DFT results

Crystal; Space group; Case; Method; Density of states within about 0.2 eV of the Fermi level [states/eV per atom]; Mean Fermi velocity [10⁵ m/s]; Energy relative to the unstrained cell [meV/atom]; Uniaxial stress, positive in tension [GPa]
Ru2AlSi; Fm-3m, no. 225; under uniaxial strain of +1% in the [110] direction; PBEsol; 0.432; 6.061; 1.243; 3.147